| compound | case | theory | remark | IR intensity per cell with the field normal to the surface [km/mol] |
|---|---|---|---|---|
| hydroxylated (101) face of α-cristobalite SiO2 with 4.9 OH nm⁻² present as single silanols | band of the antisymmetric Si-O stretch of O bonded to two Si (one mode per cell) at the reacting site before the step O-SiMe3* + MgCp2 → O-Mg(C5H5)* + Si(C5H5)Me3 (earlier: SiMe3(NMe2) binds at O-H and loses NMe2 as HNMe2), 1.6 nm² surface cell | rev-vdW-DF2 | not checked against measurements | 310 |